r2SCAN ΔSCF on r2SCAN+rVV10 geometries gives a Cl atom (in Cl2HSi; bonded to Si, and to Ti of the surface; one of 2 alike) of reacted SiHCl3 (split into Cl2HSi (on O and Ti) and Cl (on Ti)) on TiO$_{2}$(101) (anatase, clean surface) (coverage 0.86 per nm²) (remark: its lab check passed, but had no case like this; other products may be lower) a core-level Cl 2p3/2 binding energy (from the vacuum level of the adsorbate-free surface, calibrated to one measured line) of 205.55 eV.
HSE06 ΔSCF on r2SCAN+rVV10 geometries predicts that a Cl atom (bonded to 2 Zr of the surface) of reacted GeCl4 (split into Cl3Ge (on O and Zr) and Cl (on Zr)) on bare monoclinic ZrO2(-111) (coverage 0.75 per nm²) (remark: its lab check passed, but had no case like this; other products may be lower) has a core-level Cl 2p3/2 binding energy (from the vacuum level of the adsorbate-free surface, calibrated to one measured line) of 203.32 eV.
PBEsol ΔSCF on r2SCAN+rVV10 geometries gives a Cl atom (in Cl4Ta; bonded to Ta, and to Hf of the surface; one of 2 alike) of reacted TaCl5 (split into Cl4Ta (on Hf and O) and Cl (on Hf)) on pristine monoclinic HfO$_{2}$(001) (coverage 0.95 per nm²) (remark: its lab check passed, but had no case like this; the surface is metastable, as it has a lower form; other products may be lower) a core-level Cl 2p3/2 binding energy (from the vacuum level of the adsorbate-free surface, calibrated to one measured line) of 204.65 eV.